DFT results

LC-ωPBE-D3(BJ)/SMD//B3LYP-D4 with no outer waters run on aqueous conversion of [Mn(NH2OH)(OH)(H2O)4]⁺ (octahedral, sextet, ligand bound by 1 amine N, protonated at O on N) to [Mn(NH2O)(H2O)4]⁺ (trigonal bipyramidal, sextet, ligand bound by 1 O on N), balanced by liquid water; ligand, in any protonation state: hydroxylamine (remark: not checked against measurements) finished: standard free energy change ΔG° at 25 °C = 23.4 kJ mol⁻¹
LC-ωPBE-D3(BJ)/SMD//B3LYP-D4 with no outer waters run on aqueous conversion of [Sr(NH2OH)(H2O)7]²⁺ (dodecahedral, singlet, ligand bound by 1 amine N, protonated at O on N) to [Sr(NH2OH)(H2O)7]²⁺ (dodecahedral, singlet, ligand bound by 1 O on NH, protonated at coordinated O on N), ligand, in any protonation state: hydroxylamine (remark: not checked against measurements) finished: standard free energy change ΔG° at 25 °C = 10.0 kJ mol⁻¹
LC-ωPBE-D3(BJ)/SMD//B3LYP-D4 with no outer waters run on aqueous conversion of [Bi(HO2)2(H2O)4]⁺ (roughly octahedral, singlet, ligand bound by 2 O, protonated at O ×2) to [Bi(HO2)2(H2O)5]⁺ (pentagonal bipyramidal, singlet, ligand bound by 2 O, protonated at O ×2), balanced by liquid water; ligand, in any protonation state: peroxide (remark: not checked against measurements) finished: standard free energy change ΔG° at 25 °C = 18.4 kJ mol⁻¹
ωB97M-V/SMD//B3LYP-D4 with 12 explicit outer waters and a learned potential's vibrations run on aqueous conversion of [ScF3(H2O)3] (octahedral, singlet) to [ScF3(H2O)4] (capped trigonal prismatic, singlet), mass-balanced with liquid-phase water (remark: not checked against measurements; unsure by about 10 kJ/mol) finished: standard free energy change ΔG° at 25 °C = 46.0 kJ mol⁻¹